## tetragonal Sr2HfTiO6 in P4/mmm, #123, biaxial ε_∥ = -0.8%, (001) plane
PET-MAD-S 1.6 (machine-learned potential) results
total energy per atom referenced to zero strain: 2.165 meV atom⁻¹
average in-plane stress (σ_xx + σ_yy)/2 (tensile > 0): -3.342 GPa

## WS2, sheet, +3% biaxial strain in its plane
GFN1-xTB (tight binding) results
total energy per atom referenced to zero strain: 22.01 meV atom⁻¹
average in-plane stress σ_2D (+ tensile, − compressive): 3.739 N/m

## tetragonal ordered PbS0.2Se0.8 in I4/mmm, #139, biaxial ε_∥ = -0.75%, (110) plane
DFT-PBEsol results
total energy per atom referenced to zero strain: 1.584 meV atom⁻¹
average in-plane stress (σ_xx + σ_yy)/2 (tensile > 0): -1.189 GPa

## trigonal Cs4RhCuC4 in P-3m1, #164, +4.5% biaxial strain in (11-20), no Poisson relaxation
vdW-DF results
total energy per atom referenced to zero strain: 41.30 meV atom⁻¹
average in-plane stress (σ_xx + σ_yy)/2 (tensile > 0): 4.254 GPa

## cubic indium mononitride, +1% axial strain in the [111] direction
DFT (LDA) results
total energy per atom referenced to zero strain: 1.020 meV atom⁻¹
uniaxial tensile stress (negative in compression): 2.094 GPa

## Pb2SnTiO6 in P4mm, -1% uniaxial strain along [100]
DFT-PBEsol results
total energy per atom referenced to zero strain: 0.955 meV atom⁻¹
uniaxial tensile stress (negative in compression): -2.156 GPa

## orthorhombic Mg2ZrO4 in Imma, #74, +3% strain along the [010] axis, no transverse cell relaxation
rigid-ion Morse (force field) results
total energy per atom referenced to zero strain: 9.839 meV atom⁻¹
uniaxial tensile stress (negative in compression): 8.586 GPa

## tetragonal Ti2CuAl in P4/mmm, #123, shear strain of +3.6% between the [001] and [110] directions
EAM (force field) results
total energy per atom referenced to zero strain: 2.951 meV atom⁻¹
shear stress τ: 1.631 GPa

## Al2RuFeO6 in R3, +0.75% biaxial strain in the (0001) plane
PET-OMat-S (machine-learned potential) results
total energy per atom referenced to zero strain: 1.309 meV atom⁻¹
average in-plane stress (σ_xx + σ_yy)/2 (tensile > 0): 2.829 GPa

## TiPdZn2 in Fm-3m, +2.4% uniaxial strain along [110]
PET-MAD-S 1.6 (machine-learned potential) results
total energy per atom referenced to zero strain: 2.062 meV atom⁻¹
uniaxial tensile stress (negative in compression): 2.082 GPa

## fluorite cadmium difluoride in Fm-3m, #225, +2% biaxial strain in (111), no Poisson relaxation
DFT-PBE results
total energy per atom referenced to zero strain: 5.337 meV atom⁻¹
average in-plane stress (σ_xx + σ_yy)/2 (tensile > 0): 3.539 GPa

## BN, sheet, +2% biaxial strain in its plane
PET-MAD-S 1.6 (machine-learned potential) results
total energy per atom referenced to zero strain: 20.39 meV atom⁻¹
average in-plane stress σ_2D (+ tensile, − compressive): 5.764 N/m